Computed values

CpTiCl3* + AlH(CH₃)₂* → CpTiCl2* + AlH(CH₃)₂Cl* on the Al-terminated Al₃Ti(110) surface
functional: r2SCAN+rVV10//rev-vdW-DF2
remark: the same calculation in rev-vdW-DF2 missed its lab check; may include the slab's own magnetism
transition-state energy relative to the separately adsorbed reactants: 0.13 eV

aqueous-phase oxidation of Si(GeH₃)F₂-GeH₃ (a model cluster for SiGe) with H₂O₂ at the Si-Ge bond, 3 further explicit waters, etchant at 1 mol/L, multistep oxidation
functional: LC-ωPBE-D3(BJ)/SMD//B3LYP-D4
remark: this method missed its lab check
relative Gibbs energy of the pre-reactive complex (25 °C, separated reactants as zero): 32.3 kJ/mol
Gibbs free energy of the first transition state (Si-O bond formation and H transfer) relative to the separated reactants at 25 °C: 42.9 kJ/mol
Gibbs energy of the addition intermediate at 25 °C measured from the isolated reactants: 40.3 kJ/mol
Gibbs energy of the second transition state relative to the separated reactants (Ge-O forms, Si-Ge breaks, O-O breaks and 2 H transfers, 25 °C): 92.7 kJ/mol
Gibbs free energy of the product complex relative to the separated reactants at 25 °C: -443.9 kJ/mol